DFT results

We ran r2SCAN meta-GGA on monoclinic CMnMo [P21/c, #14] and found that its density is 7.75 g/cm³, its energy above competing phases is 15 meV/atom, its cohesive energy is 5.59 eV/atom and its states at Fermi level is 0.40 per eV per atom.
When Na15CaIn4O9F11 [R3m] is calculated with r2SCAN meta-GGA, the density is 4.03 g/cm³ and the cohesive energy is 4.07 eV/atom.
When tetragonal Fe2LaSi2 [I4/mmm, #139] is calculated with r2SCAN meta-GGA, the density is 5.94 g/cm³, the cohesive energy is 5.00 eV/atom and the states at Fermi level is 0.532 per eV per atom.
When monoclinic CaMnO6YZr [Cc, #9] is calculated with r2SCAN meta-GGA, the density is 5.10 g/cm³, the energy above competing phases is 44 meV/atom and the cohesive energy is 6.49 eV/atom.
When tetragonal AlFeSi [P4mm, #99] is calculated with r2SCAN meta-GGA, the density is 4.51 g/cm³, the energy above competing phases is 103 meV/atom, the cohesive energy is 4.48 eV/atom and the states at Fermi level is 0.35 per eV per atom.
When WAsO4 [Pmm2] is calculated with r2SCAN+rVV10, the density is 5.69 g/cm³, the energy above competing phases is 160 meV/atom, the cohesive energy is 5.56 eV/atom and the states at Fermi level is 0.27 per eV per atom.
When monoclinic AlGaO5Zr [P21/c, #14] (ISPIN = 1) is calculated with r2SCAN+U, the density is 5.51 g/cm³.
When tetragonal Al3Ga4Mn9 [P4/mmm, #123] is calculated with r2SCAN meta-GGA, the density is 6.35 g/cm³, the energy above competing phases is 17 meV/atom, the cohesive energy is 3.44 eV/atom and the states at Fermi level is 0.48 per eV per atom.
We ran r2SCAN meta-GGA on triclinic AlMo2N5 [P-1, #2] and found that its density is 4.39 g/cm³, its energy above competing phases is 144 meV/atom, its cohesive energy is 5.44 eV/atom and its states at Fermi level is 0.16 per eV per atom.
We ran r2SCAN meta-GGA on CuSi2 [Pmma] and found that its density is 3.98 g/cm³, its energy above competing phases is 46 meV/atom and its states at Fermi level is 0.12 per eV per atom.
We ran r2SCAN+U on orthorhombic CoO6Rh3 [Pna21, #33] and found that its density is 7.15 g/cm³ and its energy above competing phases is 101 meV/atom.
When orthorhombic CoY [Pnma, #62] is calculated with r2SCAN meta-GGA, the density is 5.84 g/cm³, the energy above competing phases is 24 meV/atom, the cohesive energy is 4.52 eV/atom and the states at Fermi level is 0.57 per eV per atom.